Computed values

P substituting for S in a sheet of Ge4SSe3 (1 in 4) was studied in HSE03, where its calculated widest DOS gap near the Fermi level EF equals 0.923 eV, its calculated energy gap between occupied and unoccupied states equals 0.000 eV and its largest single-site spin moment (m_max) equals 0.077 μB.

Within PBEsol, a Zn-for-Mg substitution (next to 1 Se and 3 Te) in Mg₃SeTe₂ [No. 44] (substituted fraction x = 1/15) is found to have a calculated widest DOS gap near the Fermi level EF of 1.984 eV and a calculated energy gap between occupied and unoccupied states of 1.984 eV.